First-principles data

r²SCAN+rVV10 gives CdI2-type magnesium diiodide a density of 4.49 g/cm³ and a cohesive energy of 2.80 eV/atom. Experimentally, it has a density of 4.43 g/cm³ (hexagonal) and a cohesive energy of 2.52 eV per atom (heats of formation).
r²SCAN gives rock-salt SnAs in Fm-3m a density of 6.77 g/cm³, an energy above competing phases of 29 meV/atom, a cohesive energy of 3.11 eV/atom and a states at Fermi level of 0.31 per eV per atom.
r²SCAN predicts that CsBi₂F₇ in P2₁ (spin-unpolarized) has a density of 6.09 g/cm³ and a cohesive energy of 3.80 eV/atom.
r²SCAN predicts that Y₂ThCu₄ in Immm has a density of 7.62 g/cm³, an energy above competing phases of 21 meV/atom, a cohesive energy of 4.45 eV/atom and a states at Fermi level of 0.64 per eV per atom.
r²SCAN predicts that Na₃O(NO₂) in P-42₁m has a density of 2.33 g/cm³, an energy above competing phases of 30 meV/atom and a cohesive energy of 3.47 eV/atom. In the lab, Na3O(NO2) (anti-perovskite type, Pm-3m) shows a density of 2.2 g/cm³ (measured density).
PBE predicts that LaIr₃Zn₂ in P6/mmm has a density of 13.18 g/cm³, an energy above competing phases of 14 meV/atom, a cohesive energy of 5.18 eV/atom and a states at Fermi level of 0.77 per eV per atom.
r²SCAN+rVV10 gives GaSbO₄ (gallium antimonate) in P2₁/c a density of 6.59 g/cm³, an energy above competing phases of -102 meV/atom and a cohesive energy of 4.74 eV/atom. Experiment gives GaSbO4 (tetragonal, P42/mnm) a density of 6.57 g/cm³.
r²SCAN+rVV10 gives BaAuSi in P63/mmc a density of 7.50 g/cm³, an energy above competing phases of 51 meV/atom, a cohesive energy of 4.27 eV/atom and a states at Fermi level of 0.68 per eV per atom.